Crystal; Symmetry; experimental value; Method; Calculated band gap E_g [eV]
Li2CuRhF8; Cmmm; -; r2SCAN meta-GGA; 0.00
InCrSeF2; P4/mmm; -; r2SCAN meta-GGA; 0.00
monoclinic CaIrO4; Pc; -; HSE06 hybrid DFT; 1.02
orthorhombic SrCaCuO3; Imm2; -; HSE06 hybrid DFT; 3.22
tetragonal Li2CaSiS4; I-42m; -; HSE06 hybrid DFT; 3.71
SrLaON; P4/mmm; -; HSE06 hybrid DFT; 1.16
monoclinic Ba3Zn2Bi2Sb2; C2/m; -; HSE06 hybrid DFT; 0.00
HgIn2S4; Fd-3m; band gap = 2.0 eV (spinel); GW (G₀W₀@r²SCAN); 1.49
trigonal KMnSbI6; P312; -; HSE06 hybrid DFT; 3.04
monoclinic ordered NbTe0.5S1.5; Pm; -; r²SCAN+rVV10; 0.20
tetragonal FeNiRh4Ga2; P4/mmm; -; HSE06 hybrid DFT; 0.00
BaPdPtSn; R3m; -; HSE06 hybrid DFT; 0.00
rhombohedral Sc4HfN4; R-3m; -; HSE06 hybrid DFT; 0.00
monoclinic LiLaEuSe3; C2/m; -; r²SCAN+rVV10; 0.00
KLiPaTe3; Cmcm; -; HSE06 hybrid DFT; 2.26
triclinic CsTiSe3; P-1; -; HSE06 hybrid DFT; 1.53
Ni2VSe3; P21/m; -; r²SCAN+rVV10; 0.00
orthorhombic K3Ba2F8; Cmmm; -; HSE06 hybrid DFT; 0.00
monoclinic Bi5Al2O12; C2/m; -; HSE06 hybrid DFT; 0.00
FeNi3Zn; C2/m; -; HSE06 hybrid DFT; 0.00
tetragonal MgZrPt2Bi2; I-42d; -; r2SCAN meta-GGA; 0.00
cubic LiIrPbH6; F-43m; -; r2SCAN meta-GGA; 2.19
monoclinic Na3Sc(BO3)2; P21/c; -; GW (G₀W₀@r²SCAN); 6.88
orthorhombic YMnCo; Imma; -; r2SCAN meta-GGA; 0.00
tetragonal HfNb2; I4/mmm; -; r2SCAN meta-GGA; 0.00
Cs2Zn2CrTe4; C2/m; -; HSE06 hybrid DFT; 2.27
monoclinic RbMgZnCl5; C2/c; -; HSE06 hybrid DFT; 5.97
FeSnF4; P21/c; -; HSE06 hybrid DFT; 2.93
triclinic AgCoPO4; P-1; -; HSE06 hybrid DFT; 3.49
monoclinic zinc pyroarsenate; C2/c; -; HSE06 hybrid DFT; 4.20
monoclinic C9H3Co2FO6; C2/c; -; HSE06 hybrid DFT; 4.26
triclinic C10H10O3; P-1; -; HSE06 hybrid DFT; 3.05